Computed values

RbSc(CO3)2(10-14) surface (space group R-3)
functional: r2SCAN
surface energy γ: 0.46 J m-2

SrCaCuScO3S(102) surface (space group P4/nmm)
functional: r2SCAN
surface energy γ: 0.82 J m-2

K2ReO3(001) surface (space group Immm)
functional: PBEsol
surface energy γ: 0.20 J m-2

AgI(103) surface (space group P4/nmm)
functional: r2SCAN+rVV10
remark: perhaps lowered by a distortion
surface energy γ: 0.24 J m-2

ScHfMo3C5(10-13) surface (space group P63mc)
functional: r2SCAN
surface energy γ: 2.62 J m-2

NaBa4AgAs2Te2(032) surface (space group Pmmn)
functional: r2SCAN+rVV10
surface energy γ: 0.64 J m-2

Mg3Pd4Si(103) surface (space group P4/mmm)
functional: r2SCAN
surface energy γ: 1.16 J m-2

Zr3Ag2Zn2(001) surface (space group I4/mmm)
functional: r2SCAN
surface energy γ: 1.39 J m-2

Co2SiP(110) surface (space group C2/m), no spin
functional: r2SCAN
surface energy γ: 1.59 J m-2

ScWC2 (space group P63/mmc), (10-13) surface
functional: r2SCAN
surface energy γ: 2.26 J m-2

Ag2GeS3 (space group Cmc21), (010) surface
functional: r2SCAN
surface energy γ: 0.28 J m-2

LaNb3O9(201) surface (space group Pmma)
functional: PBEsol
remark: perhaps lowered by a distortion
surface energy γ: 0.99 J m-2

Al3O3N(11-23) surface (space group R-3m)
functional: r2SCAN
remark: may be polar
surface energy γ: 2.49 J m-2

Ca2NiHfO6 (space group P21/c), (11-2) surface, no spin
functional: r2SCAN
surface energy γ: 1.65 J m-2

InGaZrSn4O13(101) surface (space group C2/m)
functional: r2SCAN
surface energy γ: 1.17 J m-2

SrMg2N2(01-12) surface (space group P-3m1)
functional: r2SCAN
surface energy γ: 1.05 J m-2

LiMgMnIn13GaAs16(01-1) surface (space group P1)
functional: r2SCAN+rVV10
surface energy γ: 0.69 J m-2

Sr2IrSi (space group R3m), (0001) surface
functional: r2SCAN+rVV10
surface energy γ: 0.42 J m-2

Ba5Ge2N6(110) surface (space group C2/c)
functional: r2SCAN+rVV10
surface energy γ: 0.75 J m-2

bixbyite-type Zr2ON2(111) surface (space group Ibca)
functional: r2SCAN
surface energy γ: 1.32 J m-2

Ir2As2TeSe (space group P21), (201) surface
functional: r2SCAN+rVV10
surface energy γ: 1.72 J m-2

Cu(HSO4)2(11-2) surface (space group P21/c)
functional: r2SCAN+U+rVV10
surface energy γ: 0.30 J m-2

LaTi3NbN5(103) surface (space group Pmmn)
functional: r2SCAN
surface energy γ: 1.23 J m-2

Ca3Sc4O9(11-1) surface (space group C2/m)
functional: r2SCAN
surface energy γ: 1.45 J m-2

LaPt2Au3(211) surface (space group Imm2)
functional: LDA
surface energy γ: 1.56 J m-2

BaCu2P4(115) surface (space group Fddd)
functional: r2SCAN
surface energy γ: 0.64 J m-2

Sc4Ru2ZnGa (space group P4/mmm), (101) surface
functional: r2SCAN
surface energy γ: 1.60 J m-2

Ti2CO (space group R-3m), (10-14) surface
functional: r2SCAN
surface energy γ: 1.66 J m-2

CuTi5TaO13 (space group Cm), (101) surface
functional: r2SCAN
remark: may be polar
surface energy γ: 1.00 J m-2

W3GaSi5(20-1) surface (space group C2)
functional: r2SCAN
surface energy γ: 2.07 J m-2

Y3W2SbO12 (space group Pc), (010) surface
functional: r2SCAN
surface energy γ: 1.16 J m-2

Ta5CN4(21-30) surface (space group P-6m2)
functional: r2SCAN
surface energy γ: 3.20 J m-2